Calculated properties

| compound | symmetry | method | mean atomic volume [Å3/atom] |
|---|---|---|---|
| MgNiO3 | R-3 | HSE | 9.2 |
| tetragonal Pd2AuIn2 | P4/mbm, No. 127 | GGA-PBEsol | 17.8 |
| monoclinic Sn4GeS5Se5 | Cm, No. 8 | HSE06+D3 | 24.3 |
| Sn2Ge3C | P3m1 | MACE-MPA-0 (machine-learned potential) | 22.7 |